- tetragonal BiPaSi2O8 [I-4m2]: r2SCAN 6s-projected electron count per Bi site in the occupied bands 1.9, Bi 6s-band center vs. VBM (occupied states) -7.39 eV, 6p-projected electron count per Bi site in the occupied bands 1.1, Bi 6p-band center vs. VBM (occupied states) -4.75 eV, 6d-projected electron count per Pa site in the occupied bands 1.5, Pa 6d-band center vs. VBM (occupied states) -4.35 eV
- HgInUCl6 [P-31c]: r2SCAN+rVV10 5f-projected electron count per U site in the occupied bands 2.7, U 5f-band center vs. VBM (occupied states) -1.95 eV, 3p-projected electron count per Cl site in the occupied bands 5.2, Cl 3p-band center vs. VBM (occupied states) -3.31 eV
- hexagonal Zr3NiPt2Zn3 [P-62m]: r2SCAN 4d-projected electron count per Zr site in the occupied bands 3.2, zirconium 4d band centre (filled states only, Fermi level at zero) -2.53 eV, 3d-projected electron count per Ni site in the occupied bands 9.0, nickel 3d band centre (filled states only, Fermi level at zero) -1.85 eV, 5d-projected electron count per Pt site in the occupied bands 8.9, platinum 5d band centre (filled states only, Fermi level at zero) -4.16 eV
- tetragonal MnZn [P4/nmm]: r2SCAN 3d-projected electron count per Mn site in the occupied bands 5.7, manganese 3d band centre (filled states only, Fermi level at zero) -3.26 eV, 3d-projected electron count per Zn site in the occupied bands 10, zinc 3d band centre (filled states only, Fermi level at zero) -7.74 eV
- tetragonal YPd8 [I4/mmm]: r2SCAN 4d-projected electron count per Y site in the occupied bands 1.9, yttrium 4d band centre (filled states only, Fermi level at zero) -2.78 eV, 4d-projected electron count per Pd site in the occupied bands 9.3, palladium 4d band centre (filled states only, Fermi level at zero) -2.41 eV
- tetragonal Ca2PdPt3Al4 [P-4m2]: r2SCAN 4d-projected electron count per Pd site in the occupied bands 9.4, palladium 4d band centre (filled states only, Fermi level at zero) -3.77 eV, 5d-projected electron count per Pt site in the occupied bands 9.2, platinum 5d band centre (filled states only, Fermi level at zero) -3.96 eV, 3p-projected electron count per Al site in the occupied bands 2.3, aluminum 3p band centre (filled states only, Fermi level at zero) -3.44 eV
- orthorhombic Sc2PoS2 [Immm]: r2SCAN+rVV10 3d-projected electron count per Sc site in the occupied bands 1.7, 6p-projected electron count per Po site in the occupied bands 4.6, Po 6p-band center vs. VBM (occupied states) -1.87 eV, 3p-projected electron count per S site in the occupied bands 4.8, S 3p-band center vs. VBM (occupied states) -3.51 eV
- orthorhombic RbNaNiP2 [Cmcm]: r2SCAN 4p-projected electron count per Rb site in the occupied bands 6.0, Rb 4p-band center vs. VBM (occupied states) -12.36 eV, 3d-projected electron count per Ni site in the occupied bands 8.9, Ni 3d-band center vs. VBM (occupied states) -1.76 eV, 3p-projected electron count per P site in the occupied bands 4.0, P 3p-band center vs. VBM (occupied states) -3.44 eV
- tetragonal Y2Pd5Sn2 [P4/mmm]: r2SCAN 4d-projected electron count per Y site in the occupied bands 1.9, yttrium 4d band centre (filled states only, Fermi level at zero) -2.56 eV, 4d-projected electron count per Pd site in the occupied bands 9.4, palladium 4d band centre (filled states only, Fermi level at zero) -3.05 eV, 5s-projected electron count per Sn site in the occupied bands 1.3, tin 5s band centre (filled states only, Fermi level at zero) -8.29 eV
- monoclinic AuV2Te6 [C2/m]: r2SCAN+rVV10 5p-projected electron count per Te site in the occupied bands 4.3, tellurium 5p band centre (filled states only, Fermi level at zero) -2.83 eV
- tetragonal CeZrGe2O8 [I-4m2]: r2SCAN 4s-projected electron count per Ge site in the occupied bands 0.5, Ge 4s-band center vs. VBM (occupied states) -6.61 eV, 4p-projected electron count per Ge site in the occupied bands 0.9, Ge 4p-band center vs. VBM (occupied states) -3.69 eV, 2p-projected electron count per O site in the occupied bands 4.9, O 2p-band center vs. VBM (occupied states) -2.00 eV
- Ag3Bi3SnSe8 [R-3m]: r2SCAN+rVV10 4d-projected electron count per Ag site in the occupied bands 9.8, silver 4d band centre (filled states only, Fermi level at zero) -3.86 eV, 6s-projected electron count per Bi site in the occupied bands 2.0, bismuth 6s band centre (filled states only, Fermi level at zero) -10.77 eV, 6p-projected electron count per Bi site in the occupied bands 2.3, 5s-projected electron count per Sn site in the occupied bands 1.3
- monoclinic Ca4VF10 [C2/m]: r2SCAN+U 3d-projected electron count per V site in the occupied bands 3.3, V 3d-band center vs. VBM (occupied states) -1.10 eV, 2p-projected electron count per F site in the occupied bands 5.8, F 2p-band center vs. VBM (occupied states) -6.42 eV
- monoclinic PbNiSi2O6 [C2/c]: r2SCAN+U 3p-projected electron count per Si site in the occupied bands 0.9, Si 3p-band center vs. VBM (occupied states) -5.31 eV, 2p-projected electron count per O site in the occupied bands 5.1, O 2p-band center vs. VBM (occupied states) -3.43 eV
- orthorhombic SrAuNpTe3 [Cmcm]: r2SCAN+rVV10 5d-projected electron count per Au site in the occupied bands 9.8, Au 5d-band center vs. VBM (occupied states) -4.44 eV, 6d-projected electron count per Np site in the occupied bands 2.1, 5f-projected electron count per Np site in the occupied bands 4.3, Np 5f-band center vs. VBM (occupied states) -0.68 eV, 5s-projected electron count per Te site in the occupied bands 1.8
- C5H8BrCuF2NO2 [P21/m]: r2SCAN+rVV10 2p-projected electron count per F site in the occupied bands 5.7, F 2p-band center vs. VBM (occupied states) -3.28 eV